Compound, Space group, Method, B_0 [GPa]
monoclinic ordered Hf₀.₂₅Ti₀.₇₅O₂, "Cm, No. 8", r2SCAN+rVV10, 191